DFT results

- RuNiAl3 (I4mm): PBEsol mean density of states in a window of roughly ±0.4 eV centred on EF 0.282 states/eV per atom
- ordered ZnS0.6Se0.2Te0.2 (Imm2): PBEsol (remark: without LO-TO splitting) highest phonon wavenumber at q = 0 (without LO–TO splitting) 311 1/cm
- CaC2 (I4/mmm): PBEsol+D3(BJ) calculated maximum gap around the Fermi energy 1.202 eV, calculated E_LUMO − E_HOMO 1.202 eV
- IrPdGe (P4/nmm), (100) surface plane, 5.7 Å film: RPBE electron work function 4.57 eV
- C11b NbSi2, Zr_{Nb}, 1 in 9: PBEsol mean density of states in a window of roughly ±0.4 eV centred on EF 0.371 states/eV per atom
- WVS4 (P-6m2), Ga_{V}, 1 in 4: PBE+D3(BJ) mean density of states in a window of roughly ±0.4 eV centred on EF 0.367 states/eV per atom, spin polarization P close to the Fermi level 12.50 %, net spin magnetisation per cell 2.365 Bohr magnetons, highest spin magnetic moment among all atomic sites 0.728 Bohr magnetons
- BiSbTe3, neutral Bi-on-Sb antisite in a sheet, 20-atom cell: PBE+D3(BJ) electron affinity χ 4.36 eV
- ordered InGa0.5Al0.5O3 (P-6m2), neutral Vac_{O} (next to 1 Al), 30-atom cell, from the pure elements: LDA (remark: doubtful: it includes the strain energy of another functional's geometry) energy of formation 5.24 eV